Computed values

Compound	Space group	Functional	Bulk elastic modulus [GPa]
La₂Co₃RuGe₄	P4̄m2, #115	r2SCAN	114